{"compound": "cubic BiLi₃", "system": "-2.25% uniaxial strain along [111], other dimensions held", "method": "DFT (PBEsol)", "mean distance to the nearest neighbour [Å]": 2.813, "shortest distance from Li to its first shell of neighbours [Å]": 2.812, "longest distance from Li to its first shell of neighbours [Å]": 2.870}
{"compound": "orthorhombic CuAsF₄", "space_group": "Cmmm, No. 65", "system": "at 9 GPa", "method": "DFT (PBEsol)", "volume [Å³/atom]": 12.1}
{"compound": "rhombohedral ordered In₀.₅Ga₀.₅N", "space_group": "R3m, No. 160", "system": "-0.5% uniaxial strain along [0001]", "method": "GFN1-xTB (tight binding)", "volume [Å³/atom]": 14.9}
{"compound": "tetragonal SnTiBa₂O₆", "space_group": "P4/mmm, No. 123", "system": "+1.2% uniaxial strain along [001]", "method": "DFT (r2SCAN)", "volume [Å³/atom]": 13.5}
{"compound": "orthorhombic CdGeAs₂", "space_group": "Aem2, No. 39", "method": "DFT (r2SCAN)", "volume [Å³/atom]": 25.5}
{"compound": "tetragonal Cs₂FCl", "space_group": "P4/mbm, No. 127", "method": "DFT (PBEsol)", "hole mass (harmonic mean over directions) [m_e]": 1.284}
{"compound": "orthorhombic AlGa₃P₃Sb", "space_group": "Pmm2, No. 25", "system": "on the lattice of Ga3AlAs3Sb", "method": "PET-OMAD-S (machine-learned potential)", "shear modulus (Hill average) [GPa]": 34.99, "Young's modulus (Hill average) [GPa]": 83.77}
{"compound": "orthorhombic VTaTi₂Si₄", "space_group": "Pmmm, No. 47", "method": "DFT (r2SCAN)", "lattice constant a [Å]": 3.514, "lattice constant b [Å]": 4.393, "lattice constant c [Å]": 7.448, "density [g/cm³]": 6.354, "mean distance to the nearest neighbour [Å]": 2.541}
{"compound": "BiAlO3", "space_group": "R32", "method": "DFT (PBE)", "energy of formation [eV/atom]": -1.84}
{"compound": "rhombohedral In₃ScO₆", "space_group": "R32, No. 155", "system": "R32 order with 50% unlike pairs", "method": "DFT (PBE)", "mean electron mass [m_e]": 0.24}
{"compound": "PtPI", "system": "isolated sheet, +4% biaxial strain in its plane", "method": "DFT (PBE)", "energy relative to the unstrained cell [meV/atom]": 27.30, "mean in-plane stress, positive in tension [N/m]": 2.556}
{"compound": "rhombohedral Zn₂AuPd₄Zr", "space_group": "R3̄m, No. 166", "method": "DFT (PBE)", "lattice constant a [Å]": 4.508, "lattice constant c [Å]": 22.10, "density [g/cm³]": 10.82, "mean distance to the nearest neighbour [Å]": 2.717, "shortest distance from Zr to its first shell of neighbours [Å]": 2.669, "longest distance from Zr to its first shell of neighbours [Å]": 2.756}
{"compound": "CaSrTi2O6", "space_group": "Fm-3m", "method": "DFT (PBEsol)", "density [g/cm³]": 4.583, "mean distance to the nearest neighbour [Å]": 2.094, "lattice constant a [Å]": 7.736, "mean distance from the Ca site to its 12 nearest neighbours [Å]": 2.735}
{"compound": "YMg3Si2", "space_group": "P6/mmm", "system": "at 1 GPa", "method": "DFT (PBEsol)", "change in volume [%]": -1.550}
{"compound": "orthorhombic Sr₆SiGeO₂", "space_group": "Imm2, No. 44", "method": "MACE-MPA-0 (machine-learned potential)", "volume [Å³/atom]": 25.7}
{"compound": "tetragonal AlAsO₄", "space_group": "I4̄, No. 82", "method": "DFT (LDA)", "lowest optical phonon at the zone centre (negative if imaginary) [cm⁻¹]": 149.5}